DFT results

We ran HSE06 on MgZnSbN3 [Cm] (2 + 2 superlattice) and found that its electron effective mass m* is 0.19 mₑ.